Computed values

[DFT-r2SCAN] Ni diffusion along the Σ3(112)[1-10] symmetric tilt GB in fcc Al (remark: this method missed its lab check; may depend on the cell's width): E_a along [11-1], with any defect formation energy included = 1.59 eV, activation energy in the easiest direction minus the bulk value = -0.81 eV, E_a,gb(min) − E_a,bulk + ΔE_seg = -1.44 eV
[DFT-r2SCAN] grain boundary diffusion of Sn along the Σ5 (310)[001] symmetric tilt grain boundary in fcc Rh (remark: this method missed its lab check): E_a along [001], with any defect formation energy included = 2.20 eV
[DFT-PBEsol] diffusion of N along the (20-21)[1-210] symmetric tilt GB in hcp Ru (remark: the same calculation in r2SCAN missed its lab check): E_a along [1-210], with any defect formation energy included = 0.96 eV, E_a along [10-1-4], with any defect formation energy included = 2.34 eV, activation energy in the easiest direction minus the bulk value = -0.11 eV, E_a,gb(min) − E_a,bulk + ΔE_seg = -1.42 eV
[DFT-PBEsol] Cl diffusion along the Σ5 (210)[001] symmetric tilt grain boundary in fcc Au (remark: the same calculation in r2SCAN missed its lab check; may depend on the cell's width): E_a along [1-20], with any defect formation energy included = 0.92 eV, activation energy in the easiest direction minus the bulk value = -0.07 eV, E_a,gb(min) − E_a,bulk + ΔE_seg = -0.96 eV